C₆H₆Se₆ in #14 was studied in rVV10, where its hole eff. mass (directional harmonic avg.) equals 1.459 m_0. La3CuZrS7 in P63 (-1.2% biaxial strain in the (10-10) plane) was studied in DFT (PBEsol), where its hole eff. mass (directional harmonic avg.) equals 1.133 m_0, its elastic strain energy equals 1.606 meV/atom and its mean biaxial stress (tension positive) equals -0.953 GPa. Sb2STe2 in Cm was studied in rev-vdW-DF2, where its hole eff. mass (directional harmonic avg.) equals 0.200 m_0. Within AM05, Na₃PO₄ in #121 (remark: doubtful) is found to have a hole eff. mass (directional harmonic avg.) of 6.628 m_0. KAg₃ZrSe₂S₂ in #35 (+1% equibiaxial strain in (001)) was studied in DFT (PBEsol), where its hole eff. mass (directional harmonic avg.) equals 0.712 m_0, its elastic strain energy equals 0.980 meV/atom and its mean biaxial stress (tension positive) equals 0.666 GPa. In₂PbMnCl₆ in #148 was studied in DFT (PBEsol), where its hole eff. mass (directional harmonic avg.) equals 0.608 m_0 and its maximum spin magnetic moment on a single atom equals 4.355 μ_B. Within hybrid DFT (HSE06), C5FeO5 in C2/c (remark: doubtful) is found to have a hole eff. mass (directional harmonic avg.) of 5.717 m_0. Ca₂ScBiO₆ in #148 was studied in WC, where its hole eff. mass (directional harmonic avg.) equals 1.492 m_0. Within rSCAN, K₃BAs₂ in #15 is found to have a hole eff. mass (directional harmonic avg.) of 1.005 m_0. C₆H₈B₂Te₄ in #2 (at a pressure of 2 GPa) was studied in rVV10, where its hole eff. mass (directional harmonic avg.) equals 0.886 m_0. HfTiNi₂Si₂ in #160 (-1.5% equibiaxial strain in (0001)) was studied in DFT (r2SCAN), where its hole eff. mass (directional harmonic avg.) equals 0.805 m_0, its elastic strain energy equals 7.585 meV/atom and its mean biaxial stress (tension positive) equals -5.296 GPa. Within DFT (PBEsol), fergusonite LuNbO₄ in #15 (-2% strain applied along the [010] axis) is found to have a hole eff. mass (directional harmonic avg.) of 1.792 m_0, an elastic strain energy of 3.163 meV/atom and an axial stress under uniaxial loading (tensile positive) of -4.388 GPa. Au₂GeSe₃ in #36 (+1.5% (100) biaxial strain, out-of-plane dimension fixed) was studied in DFT (LDA), where its hole eff. mass (directional harmonic avg.) equals 0.886 m_0. BaScSnF in #129 was studied in DFT (r2SCAN) (remark: doubtful), where its hole eff. mass (directional harmonic avg.) equals 3.046 m_0. LaCuO₂ in #194 was studied in TASK (remark: doubtful), where its hole eff. mass (directional harmonic avg.) equals 3.139 m_0. P₃Cl₁₄Br in #87 was studied in hybrid DFT (HSE06) (remark: doubtful), where its hole eff. mass (directional harmonic avg.) equals 8.350 m_0.